First-principles data

CuSnSi<sub>2</sub>O<sub>6</sub> (R-3)
functional: r2SCAN+rVV10
electronic density of states near the Fermi level (within about 0.4 eV): 0.241 states/eV per atom

Ti<sub>2</sub>NbCo<sub>8</sub>Al (Fmmm), biaxial ε<sub>∥</sub> = +2%, (001) plane
functional: HSE06 hybrid DFT
electronic density of states near the Fermi level (within about 0.4 eV): 0.418 states/eV per atom

CrPd (P4/mmm)
functional: WC
electronic density of states near the Fermi level (within about 0.4 eV): 1.164 states/eV per atom
maximum spin magnetic moment on a single atom: 2.127 μ_B

Ni<sub>7</sub>SnAl<sub>4</sub> (P-3m1)
functional: DFT-LDA
electronic density of states near the Fermi level (within about 0.4 eV): 0.537 states/eV per atom

V<sub>10</sub>NbW (P2/m)
functional: DFT (PBEsol)
electronic density of states near the Fermi level (within about 0.4 eV): 1.466 states/eV per atom
relative energy vs. C2/m ordering: -1.434 meV per atom

ZrNi<sub>2</sub>Si<sub>3</sub> (I4/mmm)
functional: optPBE-vdW
electronic density of states near the Fermi level (within about 0.4 eV): 0.396 states/eV per atom

La3Rh2ZnGa2 (Amm2)
functional: DFT (PBEsol)
electronic density of states near the Fermi level (within about 0.4 eV): 0.768 states/eV per atom

MnFe<sub>5</sub>Al<sub>6</sub> (P4/mmm), sheared by +2.25% between the [110] and [001] axes
functional: DFT-LDA
electronic density of states near the Fermi level (within about 0.4 eV): 1.180 states/eV per atom
spin polarization near E<sub>F</sub>: -46.01 %
maximum spin magnetic moment on a single atom: 1.989 μ_B

Hf3Pt5 (Pbam)
functional: vdW-DF-cx
remark: doubtful: the average over energy may be far from the value at the Fermi level itself, and can even change the other way
electronic density of states near the Fermi level (within about 0.4 eV): 0.487 states/eV per atom

C6H12AgN2O8 (P-1), -2.4% biaxial strain in the (001) plane
functional: rVV10
electronic density of states near the Fermi level (within about 0.4 eV): 0.098 states/eV per atom
strain energy: 1.065 meV per atom
average in-plane stress (tensile positive): -0.754 GPa

Cr<sub>2</sub>TiNbN<sub>4</sub> (P2/m), ↑↑ spin arrangement
functional: WC
electronic density of states near the Fermi level (within about 0.4 eV): 0.431 states/eV per atom
spin polarization near E<sub>F</sub>: -13.73 %
maximum spin magnetic moment on a single atom: 1.992 μ_B

MgAgZn<sub>2</sub>Se<sub>4</sub> (C2)
functional: r2SCAN+SOC
electronic density of states near the Fermi level (within about 0.4 eV): 0.565 states/eV per atom